crystal; system; functional; remark; result
a-SiO2 slab with 4.1 surface OH per nm²; "reaction Ru(tmm)(CO)3 → Ru(tmm)(CO)2* + CO (Ru(tmm)(CO)3 = tricarbonyl(trimethylenemethane)ruthenium) at a full inhibitor layer of phenylphosphonic acid (bound by PhPO3H2 + OH* → PC6H6O3* + H2O; 3.4 per nm²), less one molecule per cell,, lateral cell area: 1.45 nm²"; r2SCAN+rVV10; "not checked against measurements; one patch of a glass that a learned potential made; the slab has a lower form"; reaction energy from the separated reactants to the adsorbed products 1.90 eV
amorphous HfO2 with 6.7 OH per nm²; "reaction [C6H6N]* + Hf(OiPr)4 → OiPr* + [C6H6N]Hf(OiPr)3 (Hf(OiPr)4 = tetraisopropoxohafnium) at a full inhibitor layer of aniline (bound by aniline + OH* → C6H6N* + H2O; 4.2 per nm²), 1.19 nm² cell"; HSE06-D3(BJ)//r2SCAN+rVV10; "not checked against measurements; one patch of a glass that a learned potential made; the separated products may be too high"; net reaction energy with reactants and products at infinite separation 0.74 eV
bare Ru(10-10); "reaction Hf(NMe2)4 → Hf(NMe2)3* + NMe2* (Hf(NMe2)4 = tetrakis(dimethylamido)hafnium) at a full inhibitor layer of (dimethylamino)trimethylsilane (bound by SiMe3(NMe2) → SiC5H14N* + ½ H2; 2.2 per nm²), 0.92 nm² cell"; r2SCAN+rVV10; "not checked against measurements; r2SCAN+rVV10's magnetism here may be an artefact; the inhibitors move aside, over an unknown barrier"; reaction energy from the separated reactants to the adsorbed products 0.88 eV
Cu (111), bare; "reaction Hf(OiPr)4 → Hf(OiPr)3* + OiPr* (Hf(OiPr)4 = tetraisopropoxohafnium) at a full inhibitor layer of acetic acid (bound by AcOH → C2H3O2* + ½ H2; 6.7 per nm²), lateral cell area: 1.48 nm²"; r2SCAN+rVV10; "not checked against measurements; a product has no bond to the surface, and might desorb; a surface atom is drawn up, over an unknown barrier; the inhibitors move aside, over an unknown barrier"; reaction energy from the separated reactants to the adsorbed products 0.79 eV
bare W(110); "reaction C4H9S* + H2 → BuSH + H* at a full inhibitor layer of butanethiol (bound by BuSH → C4H9S* + ½ H2; 6.1 per nm²), 1.48 nm² cell"; r2SCAN+rVV10; this method missed its lab check on layers' densities and losses; "reaction energy from the separated reactants to the adsorbed products 0.60 eV; net reaction energy with reactants and products at infinite separation 2.12 eV; desorption energy E_des of the gas-phase product 1.52 eV"
clean TiN(100); "reaction TiI4 → TiI3* + I* at a full inhibitor layer of aniline (bound by aniline → C6H6N* + ½ H2; 4.5 per nm²), lateral cell area: 1.78 nm²"; r2SCAN+rVV10; not checked against measurements; reaction energy from the separated reactants to the adsorbed products 0.47 eV
Si(110) at 1 ML H coverage (one H on every top-layer Si); reaction Si-H* + HfCp(NMe2)3 → Si-Hf(NMe2)3* + CpH (HfCp(NMe2)3 = (cyclopentadienyl)tris(dimethylamido)hafnium), lateral cell area: 1.25 nm²; rev-vdW-DF2//r2SCAN+rVV10; "not checked against measurements; the gaseous product is hardly bound there"; reaction energy from the separated reactants to the adsorbed products 1.46 eV
amorphous MoO3 with 4.1 OH/nm² (model of the native oxide on Mo); "reaction Ru(EtCp)2 → C14H17Ru* + H* (by C-H scission, and then H2O leaves to the gas; Ru(EtCp)2 = bis(ethylcyclopentadienyl)ruthenium) at a full inhibitor layer of 3-hexyne (bound by hexyne + H* → C6H11*; 2.7 per nm²), less one molecule per cell,, lateral cell area: 1.46 nm²"; r2SCAN+rVV10; "not checked against measurements; one patch of a glass that a learned potential made"; "reaction energy from the separated reactants to the adsorbed products -0.39 eV; net reaction energy with reactants and products at infinite separation 0.48 eV"
Mo (110), bare; "reaction [C4H9O3P]H* + MoF6 → [C4H9O3P]MoF5* + HF at a full inhibitor layer of butylphosphonic acid (bound by BuPO3H2 → PC4H10O3* + ½ H2; 5.9 per nm²), less one molecule per cell,, lateral cell area: 1.54 nm²"; rev-vdW-DF2//r2SCAN+rVV10; "not checked against measurements; the reference layer relaxed to a lower form"; net reaction energy with reactants and products at infinite separation -0.32 eV
clean NiAl(110); "reaction Hf(MeCp)2Me(OMe) → C14H19HfO* + H* (by C-H scission; Hf(MeCp)2Me(OMe) = methoxo(methyl)bis(methylcyclopentadienyl)hafnium), lateral cell area: 0.92 nm²"; RPBE//r2SCAN+rVV10; not checked against measurements; reaction energy from the separated reactants to the adsorbed products 1.10 eV
β-Si3N4(0001) with 6.0 OH and 6.0 NH per nm², carrying the product of O-H* + Ru(PhEt)(Et-chd) → O-Ru(PhEt)(Et-chd·H)*; reaction Ru(PhEt)(Et-chd·H)* + H2 → RuH(PhEt)(Et-chd·H)* + H* (with that H on an atom that held the fragment), lateral cell area: 1.50 nm²; ωB97M-V//r2SCAN+rVV10; "not checked against measurements; a product has no bond to the surface, and might desorb; other bonds change too; the slab has a lower form"; reaction energy from the separated reactants to the adsorbed products -0.76 eV